Task: estimate the hybrid DFT (HSE06) result for M'-GdTaO4.
Answer: theoretical direct gap E_g^dir 6.09 eV and bandgap calculated with spin–orbit coupling (SOC) 5.62 eV

Q: What does DFT (r2SCAN) give for Pt3In4 (R-3m)?
A: The cell volume per atom is 21.1 Å³ per atom.

Q: What does DFT (r2SCAN) give for LaIr (Cmcm)?
A: The cell volume per atom is 24.0 Å³ per atom.

Q: What does hybrid DFT (HSE06) give for cubic GeTe?
A: The theoretical direct gap E_g^dir is 0.46 eV and the bandgap calculated with spin–orbit coupling (SOC) is 0.31 eV.
As measured, GeTe (amorphous) has an optical gap of 0.5 eV (300 K, photon energy where absorption coefficient is 100 cm-1, optical absorption).

Q: What does DFT (r2SCAN) give for GdMnO4 (I41/amd)?
A: The K_0 is 130 GPa.

Q: What does DFT (r2SCAN) give for the (10-10) facet of Cs3Mo15Te17 (P63/m)?
A: The H adsorption energy (r2SCAN) is 0.22 eV, the S adsorption energy (r2SCAN) is -0.08 eV and the r²SCAN adsorption energy difference ΔE_H* − ΔE_S* is 0.30 eV.

Q: What does the study of doping limits (r2SCAN+rVV10, against HSE06's band edges) give for tetradymite Bi2Te2S?
A: The p-type Fermi-level pinning energy above the valence-band maximum is -0.10 eV and the n-type pinning energy below the CBM is -0.28 eV.

Task: estimate the r2SCAN+rVV10 result for the (100) facet of KAgSn3 (I4mm).
Answer: work function φ 3.77 eV

Q: What does DFT (PBEsol) give for CuNb2CS2 (P3m1)?
A: The rigidity modulus is 78 GPa and the Young's modulus of elasticity is 203 GPa.

Q: What does DD-r2SCANH with spin-orbit coupling give for ordered CdSn0.5Si0.5N2 (Pmn21)?
A: The E_g^dir − E_g (DD-r2SCANH) is 0.00 eV.

Task: estimate the DFT (r2SCAN) result for ZnInAsSe (I212121).
Answer: mass density 5.40 g cm⁻³, energy above the convex hull of competing phases 54 meV/atom and cohesive energy 2.88 eV per atom

Q: What does r2SCAN+rVV10 give for Na2HgF4 (I41/amd)?
A: The net magnetization is 0.00 μB/atom.